First-principles data

## LiZn2GaO4 (I-42m), neutral Li-on-Zn antisite, 32-atom cell, from the pure elements
DFT-r2SCAN results
formation energy E_f: 1.21 eV

## Fe2Pt3Ni intermetallic (P4/mmm, No. 123)
DFT-PBEsol results
bulk modulus: 236 GPa

## Ag7In6 intermetallic (R-3m, No. 166), (10-11) surface, 4.8 Å thick
DFT-r2SCAN results
average nearest-neighbour interatomic distance: 2.858 Å
film thickness (nucleus to nucleus): 4.485 Å
shortest nearest-neighbor distance: 2.841 Å

## Fe4CoPd2Ni intermetallic (P4/mmm, No. 123), neutral iron-on-nickel antisite defect (Fe(Ni)), calculated in a cell of 32 atoms
DFT-PBEsol results
mean outward NN displacement Δr around the defect: 0.018 Å
maximum host-atom displacement: 0.026 Å

## barium magnesium zinc germanide (BaMg2Zn2Ge2) (R-3m, No. 166), (11-20) surface, 11.2 Å thick
HISS results
remark: doubtful: this k-mesh is coarse for a metal
electron work function: 3.27 eV

## ScZr8 intermetallic (P6/mmm, No. 191), (10-10) surface, 22.3 Å thick
DFT-r2SCAN results
density of states within about 0.2 eV of the Fermi energy: 0.942 states/eV per atom

## In2AlSb3 (Cmc21), (010) surface, 9.1 Å film
DFT-PBEsol results
average nearest-neighbour interatomic distance: 2.862 Å
film thickness (nucleus to nucleus): 8.391 Å
shortest nearest-neighbor distance: 2.715 Å

## K2NiF4-type Sr2VO4, vanadium-site gallium (Ga(V)), 1 out of 5
DFT-r2SCAN results
density of states within about 0.4 eV of the Fermi energy: 0.186 states/eV per atom
electron spin polarization in an energy window around EF: 94.75 %
total spin moment ms of the cell: 3 Bohr magnetons
largest on-site spin moment: 0.643 Bohr magnetons

## half-Heusler HfRuSb, neutral antimony-on-ruthenium antisite defect (Sb(Ru)), calculated in a cell of 24 atoms
DFT-r2SCAN results
density of states within about 0.4 eV of the Fermi energy: 0.419 states/eV per atom

## Y4AuAl3 intermetallic (P4/mmm, No. 123)
rev-vdW-DF2 results
density of states within about 0.2 eV of the Fermi energy: 0.686 states/eV per atom

## LiVSi2O6 (C2/c), (001) surface, 9.9 Å film
DFT-r2SCAN results
average nearest-neighbour interatomic distance: 1.667 Å
film thickness (nucleus to nucleus): 9.046 Å
shortest nearest-neighbor distance: 1.562 Å

## tantalum ruthenium selenide (Ta3RuSe8) (Cm, No. 8), neutral native tantalum interstitial (Ta(i)), 24-atom supercell, elemental reference states
optB88-vdW results
remark: doubtful: it includes the strain energy of another functional's geometry
formation energy E_f: 0.63 eV

## ordered CdS0.5Te0.5 (Cm, No. 8), neutral sulfur-on-tellurium antisite defect (S(Te)) (site 1 of 2), calculated in a cell of 32 atoms
DD-RSH-CAM results
calculated maximum gap around the Fermi energy: 1.296 eV
calculated ε(lowest unoccupied) − ε(highest occupied): 1.296 eV

## MnSnSb2O8 (Cmmm, No. 65)
DFT-HSE06 results
remark: not the ground state
magnetic moment per atom: 0.42 μ_B/atom

## calcium lanthanum selenide (CaLaSe2) (I4_1/amd, No. 141), neutral lanthanum-on-calcium antisite defect (La(Ca)), 32-atom supercell, elemental reference states
PET-MAD-S 1.6 (machine-learned potential) results
formation energy E_f: -0.13 eV

## ordered Sn0.25Ge0.75Se2 (C2, No. 5), selenium-site tellurium (Te(Se)) (site 4 of 4), 1 out of 24
PET-OMat-S (machine-learned potential) results
substitution energy: 0.38 eV

## Sn3S4Se2, P substituting for Se in a sheet, 25% P
SCAN results
remark: doubtful
total spin moment ms of the cell: 0.333 Bohr magnetons
largest on-site spin moment: 0.092 Bohr magnetons

## In2Au2Sn3 intermetallic (I4mm, No. 107)
WC results
density of states within about 0.4 eV of the Fermi energy: 0.401 states/eV per atom

## CoGaGe (P4/nmm), Cu substituting for Co, 1 in 8
PBEsol+DMFT results
largest long-lived d-shell local moment in the paramagnetic state: 0.309 Bohr magnetons
largest instantaneous d-shell magnetic moment: 1.375 Bohr magnetons

## Mg2Cd4Se5Te (P1), I substituting for Se (site 5 of 5), 1 in 20
DFT-r2SCAN results
length of lattice vector a: 4.386 Å
cell parameter along the b axis: 7.604 Å
lattice constant c: 11.55 Å
mean distance between the dopant and its 4 nearest neighbours: 3.031 Å
relative change in volume per atom: 2.070 %

## ZrCuGa intermetallic (Pnma, No. 62), (010) surface, 6.2 Å thick
r2SCAN+rVV10 results
surface energy σ: 2.18 J/m²

## yttrium rhenium silicide (YRe4Si2) (P4_2/mnm, No. 136), silicon-site lead (Pb(Si)), 1 out of 8
PET-OMAD-S (machine-learned potential) results
substitution energy: 4.02 eV

## Mn2Au3Al intermetallic (P4mm, No. 99)
PBEsol+DMFT results
largest long-lived d-shell local moment in the paramagnetic state: 3.856 Bohr magnetons
largest instantaneous d-shell magnetic moment: 3.940 Bohr magnetons

## titanium niobium nitride (TiNb2N3) (P-6m2, No. 187), neutral niobium monovacancy (V(Nb)) (site 3 of 3), 48-atom supercell, elemental reference states
PET-OMAD-S (machine-learned potential) results
formation energy E_f: 3.25 eV

## manganese cobalt sulfide (Mn2CoS6) (C2/m, No. 12)
DFT-HSE06 results
calculated bandgap: 0.00 eV

## Pu2Ni2Sn intermetallic (P4/mbm, No. 127)
DFT-PBEsol results
remark: not the ground state
length of lattice vector a: 7.018 Å
lattice constant c: 3.814 Å

## ordered Al0.25Ga0.75O (C2, No. 5)
DFT-r2SCAN results
atomic volume: 13.3 Å³/atom

## ErVO4 (I41/a), (001) surface, 5.5 Å film
HISS results
EA: 3.63 eV

## half-Heusler ErPtSb
DFT-r2SCAN results
density of states within about 0.2 eV of the Fermi energy: 2.259 states/eV per atom
average Fermi velocity: 0.302 10⁵ m/s
electron spin polarization in an energy window around EF: -97.59 %
largest on-site spin moment: 2.874 Bohr magnetons

## rubidium gold sulfide (RbAuS2) (P4/mbm, No. 127)
PET-OMat-S (machine-learned potential) results
atomic volume: 28.0 Å³/atom

## Y3Co (Pnma), (001) surface, 9.3 Å film
r2SCAN+rVV10 results
electron work function: 3.44 eV

## pyrochlore gadolinium zirconate, oxygen-site phosphorus (P(O)) (next to 4 Gd), 1 out of 28
DFT-HSE06 results
calculated maximum gap around the Fermi energy: 2.227 eV
calculated ε(lowest unoccupied) − ε(highest occupied): 1.735 eV
total spin moment ms of the cell: 57 Bohr magnetons
largest on-site spin moment: 6.932 Bohr magnetons